First-principles data

compound	system	theory	remark	result
Ru at the Σ7 (321)[-111] symmetric tilt grain boundary in fcc Rh	1.23 solute atoms per nm²	r²SCAN	this method missed its lab check	segregation energy from its most stable site in bulk Rh (negative if bound) (most stable site) -0.05 eV
diffusion of Mo along the coincidence interface between Rh(111) and N-terminated TiN(111)	matched at 16:13 surface cells, rotated by 13.9°, TiN strained by -0.4% and -0.4%	GGA-PBEsol	the same calculation in r2SCAN missed its lab check; an idealized interface	segregation energy from its most stable site in bulk Rh (negative if bound) -0.72 eV